Computed values

compound & case & method & remark & result \\
\hline
a-SiO$_2$ surface at a coverage of 4.1 F nm⁻² & etch step (*O)2SiF2 + HF(g) + NH3(g) → (*O)SiF3 + *OH + NH3(g) (HF breaking the Si-O back bond, with NH3 as the proton's relay), attack on the 1.61 Å bond of the Si with pre-reaction bonds to F (1.56, 1.58 Å) and O (1.60, 1.61 Å), in a cell of 1.45 nm² & HSE06-D3(BJ)//r2SCAN+rVV10 with a CCSD(T) cluster correction & r2SCAN+rVV10 missed its lab check on barriers; a barrierless path may exist; a higher saddle may lie on the way; one patch of a glass that a learned potential made; one site of one small amorphous model; the saddle covers only a later part of the step; the saddle covers only part of the step; the surface is metastable, as it has a lower form & E(TS) − E(adsorbed products) 0.16 eV \\
(2×1) Si(100) with one iodine atom chemisorbed on each atom of the surface dimers & etch step (*Si)2(*SiI)SiI + I2(g) → (*Si)(*SiI)SiI2 + *SiI (I2 breaking the Si-Si back bond), simulation cell of 1.18 nm² & HSE06-D3(BJ)//r2SCAN+rVV10 with a ωB97M-V cluster correction & r2SCAN+rVV10 missed its lab check on barriers; a higher saddle may lie on the way; a lower path may exist; includes the strain of a crowded layer & backward barrier from a reaction intermediate 0.72 eV \\